Computed values

tetragonal CuInMg$_2$ (I4/mmm) / r2SCAN meta-GGA / Re(ε) at 633 nm: -22 / imaginary part of the relative permittivity at 633 nm: 20
trigonal ordered SrIn$_{1.5}$Al$_{0.5}$ (P3m1) / r2SCAN meta-GGA / Re(ε) at 633 nm: -11 / imaginary part of the relative permittivity at 633 nm: 42
orthorhombic AsGaY$_2$ (Cmcm) / r2SCAN meta-GGA / Re(ε) at 633 nm: 7.4 / imaginary part of the relative permittivity at 633 nm: 13
YRhCuAu (Pmmm) / r2SCAN meta-GGA / Re(ε) at 633 nm: 2.3 / imaginary part of the relative permittivity at 633 nm: 29
Ti4ZnInN2 (P-6m2) / r2SCAN meta-GGA / Re(ε) at 633 nm: 3.5 / imaginary part of the relative permittivity at 633 nm: 18
Ta3Nb2W (P21/m) / r2SCAN meta-GGA / Re(ε) at 633 nm: -0.85 / imaginary part of the relative permittivity at 633 nm: 16
orthorhombic AgIrLa$_2$Zn$_4$ (Amm2) / r2SCAN meta-GGA / Re(ε) at 633 nm: -3.7 / imaginary part of the relative permittivity at 633 nm: 19
La2Y2Au3 (I213) / r2SCAN meta-GGA / Re(ε) at 633 nm: -13 / imaginary part of the relative permittivity at 633 nm: 17
tetragonal CLa$_4$Sn$_2$ (I4/mmm) / r2SCAN meta-GGA / Re(ε) at 633 nm: 5.7 / imaginary part of the relative permittivity at 633 nm: 13
orthorhombic InPt$_6$Zn$_5$ (Immm) / r2SCAN meta-GGA / Re(ε) at 633 nm: -4.9 / imaginary part of the relative permittivity at 633 nm: 13
YTi2Rh4Al (R-3m) / r2SCAN meta-GGA / Re(ε) at 633 nm: 1.3 / imaginary part of the relative permittivity at 633 nm: 19
hexagonal Ag$_2$Pt$_3$Sr (P6/mmm) / r2SCAN meta-GGA / Re(ε) at 633 nm: -4.0 / imaginary part of the relative permittivity at 633 nm: 26
orthorhombic Cu$_2$LaZn$_5$ (Immm) / r2SCAN meta-GGA / Re(ε) at 633 nm: -14 / imaginary part of the relative permittivity at 633 nm: 15
Mg2AgAu9 (P4/mmm) / r2SCAN meta-GGA / Re(ε) at 633 nm: -13 / imaginary part of the relative permittivity at 633 nm: 4.5
cubic Ir$_7$Mg (Fm$\bar{3}$m) / r2SCAN meta-GGA / Re(ε) at 633 nm: -22 / imaginary part of the relative permittivity at 633 nm: 30
monoclinic Na$_2$PbPd (C2/m) / r2SCAN meta-GGA / Re(ε) at 633 nm: -2.5 / imaginary part of the relative permittivity at 633 nm: 11